Sr-Rh-Ga compound Sr$_3$Rh$_7$Ga$_2$ (R$\bar{3}$m, #166)
functional: r2SCAN meta-GGA
rhodium 4d occupation number per atom: 8.5
occupied Rh 4d band center relative to the Fermi level: -2.06 eV
gallium 4s occupation number per atom: 1.2
occupied Ga 4s band center relative to the Fermi level: -6.78 eV
gallium 4p occupation number per atom: 2.1
occupied Ga 4p band center relative to the Fermi level: -3.21 eV

titanium palladium nitride (Ti$_6$PdN) (P$\bar{1}$, #2)
functional: r2SCAN meta-GGA
remark: metallic, and in good metals electrons carry most of the heat
bulk-to-shear modulus ratio: 2.24
longitudinal sound velocity: 6.26 km s⁻¹
transverse acoustic velocity: 3.31 km s⁻¹
v$_m$: 3.70 km s⁻¹
Debye temperature T$_D$: 446 K
κ$_L$,min: 1.2 W m-1 K-1

RbAgHgCl4 (P21/m)
functional: r²SCAN+rVV10
chlorine 3p occupation number per atom: 5.6
centroid of the occupied Cl 3p PDOS (E$_{VBM}$ = 0): -2.52 eV

zirconium ruthenium antimonide (Zr$_6$RuSb$_2$) (P$\bar{6}$2m, #189)
functional: r2SCAN meta-GGA
ruthenium electric field gradient (V$_{zz}$): 16.8 ×10²¹ V/m²
electric field gradient asymmetry η at the ruthenium nucleus: 0.00
Ru NQCC (absolute value): 187 MHz
highest-frequency Ru NQR line: 56.0 MHz
antimony electric field gradient (V$_{zz}$): 0.35 ×10²¹ V/m²
electric field gradient asymmetry η at the antimony nucleus: 0.00

rubidium calcium scandium bromide (RbCaScBr$_6$) (P$\bar{3}$1c, #163)
functional: r²SCAN + SOC
spin splitting ΔE$_{VB}$: 0.00 meV
coefficient α of the SOC-induced valence-band spin splitting: 0.00 eV Å
spin-orbit-induced spin splitting in the conduction band: 0.00 meV
k-linear conduction-band spin-splitting coefficient: 0.00 eV Å

VTlBr$_2$F (P4/mmm, #123)
functional: r²SCAN+U+rVV10
splitting between the top valence band and the next same-spin band: 0.00 eV

EuB$_2$F$_8$ (C2/m, #12)
functional: HSE06 hybrid DFT
calculated band-gap energy: 4.75 eV

K3NpCl6 (P21/c)
functional: r²SCAN+rVV10
distance to the convex hull: 44 meV atom⁻¹
atomization energy per atom: 3.93 eV atom⁻¹
D$_{calc}$: 3.03 g cm⁻³
formation energy with SOC: -2.351 eV atom⁻¹

Mg-Zn-Ga compound MgZn$_2$Ga$_5$ (Immm, #71)
functional: r2SCAN meta-GGA
reflectance at 450 nm: 81 %
reflectance at 550 nm: 82 %
reflectance at 633 nm: 82 %
reflectance at 650 nm: 81 %

Mn3OF5 (Cmmm)
functional: r²SCAN+U
average net Bader charge per Mn atom: 1.75 e
average net Bader charge per O atom: -1.17 e
average net Bader charge per F atom: -0.81 e

HfN (P63/mmc)
functional: r2SCAN meta-GGA
E$_f$: -1.92 eV atom⁻¹
expt.: HfN (cubic, Fm-3m): formation enthalpy = -369 kJ/mol, or -1.912 eV/atom (298 K)

C$_{24}$H$_{46}$Cl$_2$P$_2$Pd (P$\bar{1}$, #2)
functional: r²SCAN+rVV10
bulk-to-shear modulus ratio: 2.02
longitudinal sound velocity: 3.71 km s⁻¹
transverse acoustic velocity: 2.02 km s⁻¹
v$_m$: 2.26 km s⁻¹
Debye temperature T$_D$: 332 K
κ$_L$,min: 1.1 W m-1 K-1

Ag-Zn-Al compound Ag$_2$Zn$_3$Al$_2$ (C2/m, #12)
functional: r2SCAN meta-GGA
smallest zinc–zinc separation d$_{min}$: 2.54 Å
nearest-neighbour Zn–Al distance: 2.64 Å
nearest-neighbour Ag–Zn distance: 2.73 Å

LaYNi2Ge2 (P-3m1)
functional: r2SCAN meta-GGA
K$_0$: 98 GPa

Y-Pt-Ag-Al compound Y$_2$Pt$_4$AgAl$_3$ (P$\bar{4}$m2, #115)
functional: r2SCAN meta-GGA
spectral extent of optical hyperbolicity: 0.00 eV
average interband contribution to Im(ε) in the 800–2500 nm range: 44

zirconium aluminum carbide (ZrAl$_4$C$_4$) (P$\bar{3}$m1, #164)
functional: r2SCAN meta-GGA
ħω_p (intraband, unscreened): 1.87 eV
lowest bare plasma energy over all polarisations: 0.41 eV
lowest volume plasmon energy E$_p$: 19.99 eV
α$_s$ (opaque sample): 71 %
daylight transmittance of a 10 nm film: 58 %
spectral extent of optical hyperbolicity: 0.31 eV